When tetragonal Ag4 Mn3 O8 [P41212] (temperature: 300) is calculated with Boltzmann equation in r2SCAN+U (remark: without scattering by spins), the mean lattice thermal conductivity in r2SCAN+U at 300 K is 0.88 W/(m K), the lattice thermal conductivity in its worst direction at 300 K by the Boltzmann equation in r2SCAN+U is 0.84 W/(m K) and the ratio of the best direction's lattice thermal conductivity to the worst's at 300 K by the Boltzmann equation in r2SCAN+U is 1.07.
When tetragonal Ag7 Ge2 Pd2 Ru4 Si1 Zn2 [P4/mmm] is calculated with PBEsol, the net moment is 0.00 μB per atom.
When hexagonal WSe2 (tungsten diselenide) [P63/mmc] is calculated with r²SCAN, the calculated Kane energy of the transition across the least direct gap is 3.48 eV.
We ran r²SCAN on monoclinic Ga26 N21 O3 [Pm] and found that its volume is 12.0 Å³ per atom.
When ZnBeS2 [P-4m2] is calculated with HSE06, the calculated least direct gap is 3.94 eV, the density is 3.38 g/cm³ and the energy above competing phases is 42 meV/atom.
When a (111) slab of cubic Au1 Ga2 [Fm-3m] is calculated with r²SCAN, the work function is 4.37 eV.
We ran r²SCAN on a (10-12) slab of hexagonal Al1 O3 Sc4 [P63/mmc] and found that its surface energy is 1.26 J/m².
When orthorhombic B2 Co1 Sc1 [Pnma] is calculated with r²SCAN, the bulk modulus is 202 GPa.
When orthorhombic Au1 Ho1 [Cmcm] is calculated with r²SCAN, the density is 12.99 g/cm³, the energy above competing phases is -95 meV/atom and the states at Fermi level is 0.65 per eV per atom.
We ran r2SCAN+rVV10 on triclinic Ga1 In1 Mg1 Se2 Te2 [P1] and found that its bulk modulus is 33 GPa.
When monoclinic In1 Na1 Sb2 [P21] is calculated with r2SCAN's bands fitted to HSE06's (with spin-orbit coupling), the band gap of the bands used, in HSE06 with spin-orbit coupling is 0.75 eV.
We ran r²SCAN on a (010) slab of orthorhombic Al1 Au2 In3 Li4 Mg4 Pt2 [Cmm2] and found that its surface energy is 1.00 J/m².
When monoclinic Cu21 O1 Te16 [Pm] (wavelength: 633, thickness: 10) is calculated with PBEsol, the yellowness b* is -8, the chroma C* is 9, the share of sunlight that a flat surface absorbs is 51 %, the transmittance of daylight through a film 10 nm thick is 48 %, the width of the hyperbolic range of photon energy is 0.00 eV and the contrast of the reflectance between polarisations at 633 nm is 3 points.
When a (20-1) slab of triclinic Cl2 Cs6 F32 O1 Re1 Ta5 [P1] is calculated with r2SCAN+rVV10, the surface energy is 0.16 J/m².
When triclinic K2 Mg3 Te4 [P1] is calculated with r2SCAN+rVV10, the largest coupling of a shear thickness vibration is 0.7 %, the largest transverse coefficient e31,f of a clamped film is 0.11 C/m² and the largest harvesting figure e31,f²/ε is 0.2 GPa.
We ran r²SCAN on monoclinic O5 Rb3 Re1 [P21] and found that its calculated least direct gap is 3.02 eV.